First-principles data

In5PdSc (space group P4/mmm, #123), Zr incorporated on the Sc sublattice, on 1 of 4 sublattice sites; r²SCAN-L; density of states within about 0.4 eV of the Fermi level 0.413 states/eV per atom
SnAg5Mg6 (space group C2/m, #12); r²SCAN+rVV10; density of states within about 0.4 eV of the Fermi level 0.267 states/eV per atom
Mg3Au2Zn2 (space group Cmmm), neutral H interstitial, 28-atom cell; rev-vdW-DF2 (remark: doubtful); density of states within about 0.4 eV of the Fermi level 0.245 states/eV per atom
Ni4IrNb (space group F-43m, #216); r²SCAN; density of states within about 0.4 eV of the Fermi level 1.034 states/eV per atom
Cr5P4 (space group I4/m); HSE12s; density of states within about 0.4 eV of the Fermi level 0.328 states/eV per atom
In2ZnPt9 (space group P4/mmm, #123), Ag incorporated on the In sublattice, on 1 of 4 sublattice sites; r²SCAN+SOC; density of states within about 0.4 eV of the Fermi level 0.767 states/eV per atom
CoPtSi (space group F-43m), neutral Co vacancy, 24-atom cell; MS-B86bl; density of states within about 0.4 eV of the Fermi level 0.513 states/eV per atom
GaCoFe2C (space group P2/m, #10); r²SCAN+rVV10; density of states within about 0.4 eV of the Fermi level 0.574 states/eV per atom; spin polarisation near the Fermi level -42.20 %; largest spin moment on one atom 2.155 μB
Ag5Pd2 (space group P-1, #2), neutral vacancy on the Ag sublattice (next to 8 Ag and 4 Pd), supercell size: 28 atoms; r²SCAN+SOC; density of states within about 0.4 eV of the Fermi level 0.274 states/eV per atom
TaHf3Sc4N8 (space group R-3m, #166); TM; density of states within about 0.4 eV of the Fermi level 0.249 states/eV per atom
Ra2HgAs2 (space group P4/mbm); HSE06; density of states within about 0.4 eV of the Fermi level 0.296 states/eV per atom
Zn3Pt4Mg (space group I4/mmm, #139), Sn incorporated on the Zn sublattice (next to 4 Mg and 8 Pt), on 1 of 15 sublattice sites; HSE06 (remark: doubtful); density of states within about 0.4 eV of the Fermi level 0.196 states/eV per atom
GaPt2Ti3 (space group P4/mmm, #123); LDA; density of states within about 0.4 eV of the Fermi level 0.947 states/eV per atom
Zn3RuCa2 (space group R-3m, #166), neutral Ca-on-Ru antisite defect, supercell size: 24 atoms; r²SCAN; density of states within about 0.4 eV of the Fermi level 0.529 states/eV per atom
AgPd4 (space group C2/m, #12), In incorporated on the Pd sublattice (next to 4 Ag and 8 Pd), on 1 of 28 sublattice sites; r²SCAN-L; density of states within about 0.4 eV of the Fermi level 1.304 states/eV per atom
Ga9Ir2Ba (space group P6/mmm, #191), Pt incorporated on the Ir sublattice, on 1 of 4 sublattice sites; vdW-DF; density of states within about 0.4 eV of the Fermi level 0.228 states/eV per atom
Mo4Rh8CoNi3 (space group Cm); r²SCAN; density of states within about 0.4 eV of the Fermi level 0.803 states/eV per atom; spin polarisation near the Fermi level -4.11 %; largest spin moment on one atom 1.673 μB; energy of mixing from MoRh2Co and MoRh2Ni in the Amm2 structure 2.168 meV/atom
Y2Ir4CuP3 (space group P-4m2), neutral P vacancy (4-fold site), 40-atom cell; HISS; density of states within about 0.4 eV of the Fermi level 0.227 states/eV per atom
Mn (space group P6_3/mmc, #194); HSE06; density of states within about 0.4 eV of the Fermi level 0.740 states/eV per atom
Zr3S3Se2Te (space group P3m1); r²SCAN+D3(BJ); density of states within about 0.4 eV of the Fermi level 0.243 states/eV per atom
BaIrRhO6 (space group P312); vdW-DF-C09; density of states within about 0.4 eV of the Fermi level 0.636 states/eV per atom
NiPt2Co (space group Cm, #8), Cu incorporated on the Ni sublattice (site 3 of 3), on 1 of 12 sublattice sites; BEEF-vdW; density of states within about 0.4 eV of the Fermi level 1.236 states/eV per atom; spin polarisation near the Fermi level -53.38 %; net spin moment of the cell 39.37 μB; largest spin moment on one atom 1.947 μB
Zn2TiMg (space group P4/mmm, #123), Li incorporated on the Zn sublattice, on 1 of 16 sublattice sites; PBEsol; density of states within about 0.4 eV of the Fermi level 0.587 states/eV per atom
Mo2W4C3 (space group Cm, #8), neutral vacancy on the W sublattice (site 1 of 3), supercell size: 27 atoms; HSE06; density of states within about 0.4 eV of the Fermi level 0.389 states/eV per atom